{"formula": "Ru(0001)-p(2×2)-O (θ = 1/4, hcp sites)", "case": "S atom (in F3S, which has no bond to the surface; bonded to 3 F) of reacted SF6 (split into F3S (with no bond to the surface) and 3 × F (on Ru)), coverage 0.99 per nm²", "xc": "r2SCAN on r2SCAN+rVV10 geometries", "remark": "other products may be lower; a charge-transfer final state, so the main line may lie higher", "S Bader charge (core-hole state, incl. hole charge) [e]": 2.00, "Bader electron gain ΔN of the adsorbate in response to core ionization (overestimates the transferred charge)": 0.88}
{"formula": "monoclinic HfO2", "sg": "P2_1/c", "case": "carbon at the oxygen position, on the O site with 3 Hf neighbours at a mean 2.08 Å, net spin 0 μB at charge +4 and 1 μB at charge +3, in a metastable form at charge +3", "xc": "r²SCAN", "remark": "it has rearranged away from the named sites; such values missed their lab check", "spectral width of the emission at T = 0 K (e⁻ capture, initial q = +4) [eV]": 0.48}